We ran a collision-limit estimate on ωB97M(2)//PBE0-D3(BJ) on the gas-phase reaction NbH5 → NbH4 + H (remark: not checked against measurements) and found that its log10(k∞,max/s⁻¹) at 200 °C is -9.8, its log10(k∞,max/s⁻¹) at 300 °C is -5.3 and its log10(k∞,max/s⁻¹) at 400 °C is -2.2.
We ran HSE06 on r2SCAN geometries on a Zn atom (neighbours O at 1.78, 1.79 and 2.34 Å; nearest metal In at 2.96 Å; 2.69 Å from the defect) at an O vacancy (charge +1; the missing O was bonded to 2 In and 1 Zn; nearest metals In at 2.0 Å, In at 2.5 Å, Zn at 2.7 Å, Ga at 3.3 Å and In at 3.6 Å) in amorphous InGaZnO4 of low density (4.75 g/cm³) (remark: not checked against measurements; a learned potential made the glass; the isotropic part lacks core polarization; this form is never the stable one in HSE06) and found that its isotropic ⁶⁷Zn hyperfine coupling constant is -28.7 MHz, its ⁶⁷Zn hyperfine coupling A$_{xx}$ (smallest-magnitude principal value) is -23.2 MHz, its ⁶⁷Zn HFC tensor principal value of intermediate magnitude is -27.6 MHz and its zinc-67 principal hyperfine parameter A of largest magnitude is -35.4 MHz.